Computed values

Y₇Ni₂Te₂ in Imm2; SOGGA; DOS within ~0.4 eV of E_F: 0.930 states/eV per atom